Simulation summary

TiCu₇ (space group Fm-3m), cell parameters taken from TiIr₇ by optB86b-vdW => theoretical band-gap energy 0.00 eV
ZrHf₂Ru (space group P4mm) by r²SCAN => crystallographic density Dx 11.56 g cm⁻³, mean nearest-neighbour distance 2.881 Å, unit cell dimension a 3.259 Å, lattice parameter c 7.428 Å, average distance from the Hf site to its 14 nearest neighbors 3.197 Å
ScTiCo4 (space group F-43m) by GGA-PBEsol => Poisson's ratio (Hill) 0.295, aggregate compressional wave velocity VP 6.699 km/s, transverse wave speed cT in a polycrystalline solid 3.612 km/s, elastic-constant Debye temperature TD 521.0 K
Mg₂SiGeSe₆ (space group R3) by GGA-PBEsol => volume 21.6 Å³ per atom
HfSSe (space group P3m1), at 8 GPa by r2SCAN+D3(BJ) (remark: without LO-TO splitting) => ω_max(Γ) 360 cm⁻¹
Hf₂MoN₃ (space group Immm) by HSE03+SOC => mean density of states in a window of roughly ±0.2 eV centred on EF 0.296 states/eV per atom
AuPN2 (space group I-42d) by GGA-PBEsol => volume 11.0 Å³ per atom
Au₅Ag (space group Cmmm), ε_[010] = -0.5%, uniaxial by GGA-PBEsol => volume 16.9 Å³ per atom
InGaTeS5 (space group P1) by GGA-PBEsol (remark: without LO-TO splitting) => ω_max(Γ) 374 cm⁻¹
CaCdAl₈O₁₄ (space group C2), ε_[010] = +1.5%, uniaxial by HISS => theoretical band-gap energy 6.09 eV
LiTeF6 (space group Fm-3m) by HSEsol => mean density of states in a window of roughly ±0.2 eV centred on EF 0.378 states/eV per atom
Rb₂PbO₃ (space group Cmc2₁), cell parameters taken from Cs₂PbO₃ by GGA-PBEsol => mean nearest-neighbour distance 2.387 Å, average distance from the Rb site to its 6 nearest neighbors 3.070 Å